At the PBEsol on rescaled r2SCAN geometries level, the V_N–F complex in hexagonal tantalum nitride (space group P-62m, No. 189) (remark: not checked against measurements) shows a log₁₀ cv for 50% F trapping at 100 °C (cv in vacancies per host atom) of -4.9, a log₁₀ cv for 50% F trapping at 400 °C (cv in vacancies per host atom) of -3.2 and a log₁₀ cv for 50% F trapping at 800 °C (cv in vacancies per host atom) of -2.4.